First-principles data

When Ca24 Mg7 O32 Sr1 (Fmmm) is calculated with r²SCAN0, the formation energy is -3.07 eV per atom.
We ran r²SCAN on Sb2 Sn1 Te3 (P3m1) and found that its density is 6.23 g/cm³, its energy above competing phases is 7 meV/atom and its cohesive energy is 2.68 eV/atom.
We ran r²SCAN on Mg1 Pd6 Ta1 (P4/mmm) and found that its formation energy is -0.55 eV per atom.
When ordered Cd₀.₅Zn₀.₅Sb (P2₁2₁2₁) is calculated with r²SCAN+rVV10, the net magnetic moment is 0.00 μB per atom.
We ran HSE06 on F4 K2 Mg1 (I4/mmm) and found that its calculated band gap is 8.94 eV.
In experiments on Sm1 Te2 Tl1 (R-3m), the density is 7.08 g/cm³ (α-NaFeO2 type, X-ray density). We ran r²SCAN+rVV10 on Sm1 Te2 Tl1 (R3̄m) and found that its density is 7.22 g/cm³ and its energy above competing phases is -41 meV/atom.
We ran r²SCAN on the (013) face of Ta1 V1 W1 (Imma) and found that its work function is 4.09 eV.
When Li4 Ni3 O16 Sb2 Ti3 (Cm) is calculated with r²SCAN+U, the bulk modulus is 147 GPa.